First-principles data

compound & symmetry & method & result & measured \\
\hline
F3 Se1 Sr3 & R-3, No. 148 & r²SCAN shifted to the HSE06 gap & refractive index at 589 nm (across c) 2.26; refractive index at 589 nm (along c) 0.70 & - \\
In2 K1 Te4 Tl1 & I422, No. 97 & r²SCAN+rVV10 shifted to the HSE06 gap & refractive index at 589 nm (across c) 3.59; refractive index at 589 nm (along c) 3.76 & - \\
K5BaNbP4 & Cc & r²SCAN+rVV10 shifted to the HSE06 gap & refractive index at 589 nm (at 18° from c) 3.02; refractive index at 589 nm (along b) 3.06; refractive index at 589 nm (at 19° from a) 3.23 & - \\
O3 Pb1 Ti1 & P2$_{1}$/c, No. 14 & r²SCAN shifted to the HSE06 gap & refractive index at 589 nm (along b) 2.35; refractive index at 589 nm (at 55° from a) 2.41; refractive index at 589 nm (at 32° from c) 2.43 & O3 Pb1 Ti1 (P4mm): refractive index = 2.52 (in the basal plane, n_infinity, electronic long-wavelength limit) \\
Pd1 Se2 Ti1 & C2/m, No. 12 & r²SCAN+rVV10 shifted to the HSE06 gap & refractive index at 589 nm (at 26° from c) 3.73; refractive index at 589 nm (along b) 3.39; refractive index at 589 nm (at 21° from a) 3.47 & - \\
Ca2PbNpO6 & R3 & r²SCAN shifted to the HSE06 gap & refractive index at 589 nm (across c) 2.29; refractive index at 589 nm (along c) 2.28 & - \\
As3 Ca6 Sb1 & Cmc2$_{1}$, No. 36 & r²SCAN+rVV10 shifted to the HSE06 gap & refractive index at 589 nm (along a) 3.19; refractive index at 589 nm (along b) 3.21; refractive index at 589 nm (along c) 3.49 & - \\
Hf2 N2 O1 & P1, No. 1 & r²SCAN shifted to the HSE06 gap & refractive index at 589 nm (at 36° from a) 2.56; refractive index at 589 nm (at 54° from a) 2.57; refractive index at 589 nm (at 20° from b) 2.58 & - \\
Cl6 Pb2 Pd1 & P2$_{1}$/c, No. 14 & r²SCAN+rVV10 shifted to the HSE06 gap & refractive index at 589 nm (at 22° from a) 2.24; refractive index at 589 nm (along b) 2.29; refractive index at 589 nm (at 21° from c) 2.34 & - \\
Cs1 K2 La1 O8 V2 & P2$_{1}$/m, No. 11 & r²SCAN shifted to the HSE06 gap & refractive index at 589 nm (along b) 1.89; refractive index at 589 nm (at 39° from a) 1.90; refractive index at 589 nm (at 37° from c) 1.92 & - \\
Ba1 Ca1 P2 Zn1 & Cmc2$_{1}$, No. 36 & r²SCAN+rVV10 shifted to the HSE06 gap & refractive index at 589 nm (along a) 3.55; refractive index at 589 nm (along b) 3.82; refractive index at 589 nm (along c) 3.34 & - \\
Y4Hf3O12 & P-1 & r²SCAN shifted to the HSE06 gap & refractive index at 589 nm (at 51° from b) 1.98; refractive index at 589 nm (at 32° from a) 2.01; refractive index at 589 nm (at 41° from b) 2.01 & - \\
K2Ga2As2O & C2/m & r²SCAN shifted to the HSE06 gap & refractive index at 589 nm (at 12° from a) 2.45; refractive index at 589 nm (at 19° from c) 3.05; refractive index at 589 nm (along b) 3.34 & - \\
C$_{13}$H$_{17}$NO$_{2}$Se & P-1, No. 2 & r²SCAN+rVV10 shifted to the HSE06 gap & refractive index at 589 nm (at 32° from a) 1.63; refractive index at 589 nm (at 11° from b) 1.85; refractive index at 589 nm (at 49° from c) 1.98 & - \\
Ga1 La1 O3 & I4/mcm, No. 140 & r²SCAN shifted to the HSE06 gap & refractive index at 589 nm (across c) 2.10; refractive index at 589 nm (along c) 2.16 & - \\
Ag1 Br2 Cl1 Na2 & I4/mmm, No. 139 & r²SCAN+rVV10 shifted to the HSE06 gap & refractive index at 589 nm (across c) 1.84; refractive index at 589 nm (along c) 1.87 & - \\
Be2 O8 P2 Pb1 & P2$_{1}$/c, No. 14 & r²SCAN shifted to the HSE06 gap & refractive index at 589 nm (at 14° from c) 1.73; refractive index at 589 nm (along b) 1.74; refractive index at 589 nm (at 14° from a) 1.75 & - \\
Br4 I2 K2 Re1 & C2/m, No. 12 & r²SCAN+rVV10 shifted to the HSE06 gap & refractive index at 589 nm (at 12° from c) 2.15; refractive index at 589 nm (along b) 2.15; refractive index at 589 nm (at 46° from a) 2.35 & - \\
Fr2MoOF5 & I4mm & r²SCAN+U shifted to the HSE06 gap & refractive index at 589 nm (across c) 1.58; refractive index at 589 nm (along c) 1.72 & - \\
Cl3 Hg1 Rb1 & C2/m, No. 12 & r²SCAN+rVV10 shifted to the HSE06 gap & refractive index at 589 nm (at 33° from c) 1.73; refractive index at 589 nm (along b) 1.80; refractive index at 589 nm (at 31° from a) 1.88 & - \\
Cr1 F4 In1 & C2/c, No. 15 & r²SCAN+U shifted to the HSE06 gap & refractive index at 589 nm (nearly perpendicular to the bc plane) 1.95; refractive index at 589 nm (along b) 2.06; refractive index at 589 nm (at 8° from c) 2.18 & - \\
Cs2 O6 Rb3 U1 & C2/m, No. 12 & r²SCAN shifted to the HSE06 gap & refractive index at 589 nm (along b) 1.79; refractive index at 589 nm (along a) 1.80; refractive index at 589 nm (perpendicular to the ab plane) 2.26 & - \\
Al5As3S3 & Pmm2 & r²SCAN shifted to the HSE06 gap & refractive index at 589 nm (along a) 2.64; refractive index at 589 nm (along b) 2.62; refractive index at 589 nm (along c) 2.65 & - \\
F6 K1 Mo1 Sr1 & P-31c, No. 163 & r²SCAN+U shifted to the HSE06 gap & refractive index at 589 nm (across c) 1.49; refractive index at 589 nm (along c) 1.46 & - \\